First-principles data

4H-SiC (P63mc, hexagonal), B–vacancy complex (B(Si)–V(C)), C on h and Si on k, m = 0 μB at charge +1, m = 1 μB at charge 0, q = +1 in a metastable configuration
functional: DD-r2SCAN
remark: such values missed their lab check
relaxation energy (charge +1, from the geometry of charge 0): 0.52 eV
Huang Rhys factor (charge +1, from the geometry of charge 0): 11
effective phonon energy (charge +1, along the +1/0 configuration coordinate): 40 meV
relaxation energy (charge 0, from the geometry of charge +1): 0.47 eV
Huang Rhys factor (charge 0, from the geometry of charge +1): 10
effective phonon energy (charge 0, along the +1/0 configuration coordinate): 40 meV

β-Si3N4, Nb replacing Si (Nb(Si)), spin magnetic moments of 0 and 1 μB in charge states -3 and -4, respectively, metastable in charge state -3
functional: DD-r2SCAN
remark: one charge is never the lowest (negative U); an unsure charge correction; such values missed their lab check
relaxation energy (charge -3, from the geometry of charge -4): 0.79 eV
Huang Rhys factor (charge -3, from the geometry of charge -4): 15
effective phonon energy (charge -3, along the -3/-4 configuration coordinate): 44 meV
relaxation energy (charge -4, from the geometry of charge -3): 0.78 eV
Huang Rhys factor (charge -4, from the geometry of charge -3): 15
effective phonon energy (charge -4, along the -3/-4 configuration coordinate): 44 meV

HfO2 (Pca21), Ti on Hf's site, net spin 1 μB at charge +1 and 0 μB at charge 0
functional: r2SCAN
remark: the same atoms are lower as another defect; one charge would lose its carrier to a band; from an extrapolated curve; such values missed their lab check
relaxation energy (charge +1, from the geometry of charge 0): 0.91 eV
Huang Rhys factor (charge +1, from the geometry of charge 0): 28

wurtzite GaN (P63mc), Au on Ga's site, net spin 3 μB at charge +1 and 2 μB at charge 0
functional: HSE06
remark: such values missed their lab check
relaxation energy (charge +1, from the geometry of charge 0): 0.45 eV
Huang Rhys factor (charge +1, from the geometry of charge 0): 18
effective phonon energy (charge +1, along the +1/0 configuration coordinate): 19 meV
relaxation energy (charge 0, from the geometry of charge +1): 0.43 eV
Huang Rhys factor (charge 0, from the geometry of charge +1): 16
effective phonon energy (charge 0, along the +1/0 configuration coordinate): 19 meV

Si, Au–Sb complex (Au(Si)–Sb(Si)), total spin moment of 1 μB in the +1 charge state and 2 μB in the 0 charge state
functional: HSE06
remark: the spin is unsure; such values missed their lab check
relaxation energy (charge +1, from the geometry of charge 0): 0.11 eV
Huang Rhys factor (charge +1, from the geometry of charge 0): 6.9
effective phonon energy (charge +1, along the +1/0 configuration coordinate): 16 meV
relaxation energy (charge 0, from the geometry of charge +1): 0.12 eV
Huang Rhys factor (charge 0, from the geometry of charge +1): 7.4
effective phonon energy (charge 0, along the +1/0 configuration coordinate): 17 meV

α-quartz SiO2 (P3221, trigonal), Mg–H complex (Mg(Si)–H(i)), total spin moment of 1 μB in the 0 charge state and 0 μB in the -1 charge state
functional: HSE06
remark: such values missed their lab check
relaxation energy (charge 0, from the geometry of charge -1): 1.02 eV
relaxation energy (charge -1, from the geometry of charge 0): 1.54 eV